{"formula": "am-InGaZnO₄", "case": "Zn atom (bonded to 5 O; 3.89 Å from the defect) at an O vacancy holding one H (charge +1; as H on metal; the missing O was bonded to 1 In, 1 Ga and 2 Zn; nearest metals Zn at 2.1 Å, Ga at 2.1 Å, In at 2.1 Å, Zn at 2.3 Å and Zn at 3.3 Å)", "xc": "r2SCAN", "remark": "not checked against measurements; a learned potential made the glass; without the cell's charged background, about 0.2 eV higher per unit of positive charge; with the core hole its sign may differ", "initial-state zinc 1s core-electron binding energy minus its mean value in the film without defects [eV]": -0.42, "defect-induced initial-state shift in the Zn 1s binding energy of the same atom [eV]": 0.05}